Crystal  Symmetry  System  observed  Method  Remark  Theoretical energy gap [eV]
TlAtF6  Cmme  -  -  DFT-HSE06  -  4.37
bismuth orthoborate  R3m  -  -  DFT-HSE06  -  4.46
lanthanum copper oxysulfide  P4/nmm  -  band gap = 3.1 eV (298 K)  DFT-HSE06  -  2.87
Cu2MnGaTe4  I-42m, #121  -  -  DFT-HSE06  -  0.00
BaI$_3$Sr  Cmc2$_1$  -  -  DFT-HSE06  -  0.77
AlVO4  Cmcm  no spin  -  DFT-r2SCAN  -  3.54
Lu$_4$O$_9$Sr$_3$  C2/m  -  -  DD-RSH-CAM with spin-orbit coupling  -  6.07
H$_2$MgO$_4$Si  Pm  -  -  an optimally tuned hybrid  -  8.80
CuGe$_2$IrNd  P4/nmm  -  -  DFT-PBE  4f levels left out  0.00
tetragonal YNbO4  I41/a  -  YNbO4 (C2/c): optical gap = 4.1 eV (absorbance spectrum)  DFT-HSE06  -  5.45
P$_2$Se$_6$Sn  R3  -  -  DD-RSH-CAM with spin-orbit coupling  -  1.54
Be$_2$F$_5$Rb  P321  -  -  DFT-HSE06  -  9.37
Fe$_6$GaZn  R$\bar{3}$m  -  -  DFT-r2SCAN  -  0.00
AlFe$_4$Si$_5$  Pmma  -  -  r2SCAN+rVV10  -  0.00
Cm$_2$RuSi$_3$  Fmmm  -  -  DFT-r2SCAN  -  0.00
RbMnO2  P21/c  -  -  r2SCAN+U+rVV10  -  1.15
Be$_2$CaN$_2$  I4/mcm  -  -  DD-RSH-CAM  -  4.46
As$_4$Os$_3$Te$_2$  P2$_1$/c  -  -  DFT-HSE06  -  1.81
BLiRu  Pbcm  -  -  DFT-r2SCAN  -  0.00
diphosphorus triselenide  I2$_1$3  -  -  DFT-HSE06  -  2.61
CaLi$_2$  P6/mmm  -  -  DFT-PBE  -  0.00
ordered Cs$_{0.5}$Rb$_{0.5}$Br  R$\bar{3}$m  -  -  G0W0 with spin-orbit coupling  -  7.14
CuMnF4  P2/c  -  -  r2SCAN+U  -  0.90
defect chalcopyrite cadmium gallium sulfide  I$\bar{4}$  -  band gap = 3.54 eV (photoconductivity response)  DFT-HSE06  -  3.30
AgAuIn$_2$Te$_4$  Pbam  -  -  r2SCAN+rVV10  -  0.57
Sm2ZrN3  P-3m1  -  -  DFT-PBE  4f levels left out  0.00
CsKS  P4/nmm  -  -  HSEsol  -  3.33
As$_3$Cd$_4$Rb  R$\bar{3}$m  -  -  DFT-HSE06  -  0.06
NaRaAs  P-62m  -  -  DD-r2SCANH with spin-orbit coupling  -  1.29
AuRbSe  Pmma  -  -  DFT-HSE06  -  1.90
AlMoO$_4$  C2/m  -  -  DFT-r2SCAN  -  1.17
BeCoOsV  F$\bar{4}$3m  -  -  DFT-r2SCAN  -  0.00